Calculated properties

Formula; Symmetry; Case; Theory; Result
ZnIn2; I4/mcm; on the lattice of AgIn2; HSE06; DOS within ~0.2 eV of EF 0.377 states/eV per atom
AgNiP; I4/mmm; -; r2SCAN; "DOS within ~0.2 eV of EF 0.600 states/eV per atom; intraband plasma frequency ωp (isotropic average) 3.578 eV; bare in-plane plasma frequency ωp,ab 4.162 eV; Drude ħω_p (c-axis component) 1.941 eV; direction-averaged ρλ 14.76 10⁻¹⁶ Ω m²; ρλ figure of merit for basal-plane transport 11.29 10⁻¹⁶ Ω m²"